Computed values

At the r2SCAN+rVV10 level, ZrCaSe3 in #194 shows a plasma energy of 0.72 eV, a root mean square (RMS) electron velocity on the Fermi surface of 2.54 ×10⁵ m/s, a bulk resistivity × electron mean free path of 257 ×10⁻¹⁶ Ω m², a lowest Drude plasma frequency of 0.71 eV, a maximum plasma frequency of 0.73 eV and a ρ_0λ along the best axis of 251 ×10⁻¹⁶ Ω m². According to r²SCAN, Ag3IrLa4 in #123 has a plasma energy of 3.91 eV, a root mean square (RMS) electron velocity on the Fermi surface of 4.32 ×10⁵ m/s, a bulk resistivity × electron mean free path of 15.0 ×10⁻¹⁶ Ω m², a lowest Drude plasma frequency of 3.56 eV, a maximum plasma frequency of 4.07 eV and a ρ_0λ along the best axis of 13.8 ×10⁻¹⁶ Ω m². At the r²SCAN level, InTiFe2 in #123 shows a plasma energy of 4.57 eV, a root mean square (RMS) electron velocity on the Fermi surface of 3.83 ×10⁵ m/s, a bulk resistivity × electron mean free path of 11.1 ×10⁻¹⁶ Ω m², a lowest Drude plasma frequency of 4.07 eV, a maximum plasma frequency of 5.42 eV and a ρ_0λ along the best axis of 9.01 ×10⁻¹⁶ Ω m². According to r²SCAN, CaLa2Si6 in P6/mmm has a plasma energy of 5.18 eV, a root mean square (RMS) electron velocity on the Fermi surface of 6.15 ×10⁵ m/s, a bulk resistivity × electron mean free path of 12.0 ×10⁻¹⁶ Ω m², a lowest Drude plasma frequency of 3.52 eV, a maximum plasma frequency of 5.83 eV and a ρ_0λ along the best axis of 9.77 ×10⁻¹⁶ Ω m². At the r²SCAN level, Zn6HfY5 in #71 shows a plasma energy of 2.63 eV, a root mean square (RMS) electron velocity on the Fermi surface of 2.95 ×10⁵ m/s, a bulk resistivity × electron mean free path of 23.4 ×10⁻¹⁶ Ω m², a lowest Drude plasma frequency of 2.38 eV, a maximum plasma frequency of 2.76 eV and a ρ_0λ along the best axis of 21.5 ×10⁻¹⁶ Ω m². At the r²SCAN level, CrMnCoGe in F-43m shows a plasma energy of 2.01 eV, a root mean square (RMS) electron velocity on the Fermi surface of 2.31 ×10⁵ m/s, a bulk resistivity × electron mean free path of 30.2 ×10⁻¹⁶ Ω m² and a spin polarization P of the electric current of 99 %. At the r²SCAN level, GaMoZr2 in #123 shows a plasma energy of 4.06 eV, a root mean square (RMS) electron velocity on the Fermi surface of 4.55 ×10⁵ m/s, a bulk resistivity × electron mean free path of 14.3 ×10⁻¹⁶ Ω m², a lowest Drude plasma frequency of 3.15 eV, a maximum plasma frequency of 4.44 eV and a ρ_0λ along the best axis of 11.9 ×10⁻¹⁶ Ω m². According to r²SCAN, ZrUK2S4 in #10 has a plasma energy of 1.83 eV, a root mean square (RMS) electron velocity on the Fermi surface of 2.63 ×10⁵ m/s, a bulk resistivity × electron mean free path of 41.4 ×10⁻¹⁶ Ω m², a lowest Drude plasma frequency of 1.04 eV, a maximum plasma frequency of 2.67 eV and a ρ_0λ along the best axis of 20.0 ×10⁻¹⁶ Ω m². According to r²SCAN, In4Rh5Zr in #123 has a plasma energy of 3.62 eV, a root mean square (RMS) electron velocity on the Fermi surface of 4.03 ×10⁵ m/s, a bulk resistivity × electron mean free path of 16.7 ×10⁻¹⁶ Ω m², a lowest Drude plasma frequency of 2.62 eV, a maximum plasma frequency of 4.03 eV and a ρ_0λ along the best axis of 12.8 ×10⁻¹⁶ Ω m². At the r²SCAN level, In5Pd6Ca in #65 shows a plasma energy of 5.94 eV, a root mean square (RMS) electron velocity on the Fermi surface of 8.71 ×10⁵ m/s, a bulk resistivity × electron mean free path of 12.4 ×10⁻¹⁶ Ω m², a lowest Drude plasma frequency of 5.60 eV, a maximum plasma frequency of 6.41 eV and a ρ_0λ along the best axis of 11.0 ×10⁻¹⁶ Ω m². According to r²SCAN, Ba2Au2SnAs in P-6m2 has a plasma energy of 3.11 eV, a root mean square (RMS) electron velocity on the Fermi surface of 5.28 ×10⁵ m/s, a bulk resistivity × electron mean free path of 34.1 ×10⁻¹⁶ Ω m², a lowest Drude plasma frequency of 0.47 eV, a maximum plasma frequency of 3.79 eV and a ρ_0λ along the best axis of 23.2 ×10⁻¹⁶ Ω m². At the r²SCAN level, GaZn4Ag3Sr2 in #115 shows a plasma energy of 4.91 eV, a root mean square (RMS) electron velocity on the Fermi surface of 6.52 ×10⁵ m/s, a bulk resistivity × electron mean free path of 14.7 ×10⁻¹⁶ Ω m², a lowest Drude plasma frequency of 3.96 eV, a maximum plasma frequency of 5.32 eV and a ρ_0λ along the best axis of 12.2 ×10⁻¹⁶ Ω m². At the r²SCAN level, TaV6W5 in Immm shows a plasma energy of 6.53 eV, a root mean square (RMS) electron velocity on the Fermi surface of 4.93 ×10⁵ m/s, a bulk resistivity × electron mean free path of 6.31 ×10⁻¹⁶ Ω m², a lowest Drude plasma frequency of 6.10 eV, a maximum plasma frequency of 7.25 eV and a ρ_0λ along the best axis of 5.22 ×10⁻¹⁶ Ω m². At the r²SCAN level, AgMg2Ge2 in #127 shows a plasma energy of 5.31 eV, a root mean square (RMS) electron velocity on the Fermi surface of 8.52 ×10⁵ m/s, a bulk resistivity × electron mean free path of 16.0 ×10⁻¹⁶ Ω m², a lowest Drude plasma frequency of 4.46 eV, a maximum plasma frequency of 6.68 eV and a ρ_0λ along the best axis of 10.8 ×10⁻¹⁶ Ω m². According to r2SCAN+U+rVV10, CrIn2Cl4 in #139 has a plasma energy of 1.62 eV, a root mean square (RMS) electron velocity on the Fermi surface of 5.16 ×10⁵ m/s, a bulk resistivity × electron mean free path of 101 ×10⁻¹⁶ Ω m², a lowest Drude plasma frequency of 0.20 eV, a maximum plasma frequency of 1.98 eV and a ρ_0λ along the best axis of 67.8 ×10⁻¹⁶ Ω m². At the r²SCAN level, MnPtCu4 in C2/m shows a plasma energy of 5.25 eV, a root mean square (RMS) electron velocity on the Fermi surface of 6.32 ×10⁵ m/s, a bulk resistivity × electron mean free path of 11.8 ×10⁻¹⁶ Ω m², a lowest Drude plasma frequency of 4.38 eV, a maximum plasma frequency of 6.08 eV and a ρ_0λ along the best axis of 9.04 ×10⁻¹⁶ Ω m².